HSE06 ΔSCF on r²SCAN geometries predicts that the nearest metal to an H on metal at an O vacancy holding one H (charge -1; with two electrons trapped on metals) in low-density a-InGaZnO4 model with ρ = 4.75 g·cm⁻³ (remark: not checked against measurements; a learned potential made the glass; some sites may ionize in a larger cell; most sites are probably less stable than at charge +1) has a dispersion (1 s.d.) of zinc 2p core-level shifts among the 4 such sites occupied by zinc of 0.52 eV.